CuNa2Sb2 [C2/m, no. 12] by r2SCAN+rVV10 -> imaginary part of the interband dielectric function at 0.5 eV 14, imaginary part of the interband dielectric function at 0.75 eV 10, imaginary part of the interband dielectric function at 1 eV 6.8, imaginary part of the interband dielectric function at 1.25 eV 5.2, imaginary part of the interband dielectric function at 1.5 eV 6.6, imaginary part of the interband dielectric function at 2 eV 11
IrRu5Ti6 [Immm, no. 71] by DFT-r2SCAN -> nearest-neighbour Ti–Ru distance 2.64 Å, nearest-neighbour Ti–Ir distance 2.67 Å
AlSbSe3 [Cmc21] by r2SCAN+rVV10 (remark: elastically unstable) -> elastic tensor component C11 77.5 GPa, elastic tensor component C12 14.6 GPa, elastic tensor component C13 24.9 GPa, elastic tensor component C22 29.8 GPa, elastic tensor component C23 19.8 GPa, elastic tensor component C33 61.2 GPa
Al3MgLa12 [P4/mmm, no. 123] by DFT-r2SCAN -> La 5d PDOS at EF (states/eV/La atom) 1.30, La 4f PDOS at EF (states/eV/La atom) 0.13, Al 3p PDOS at EF (states/eV/Al atom) 0.64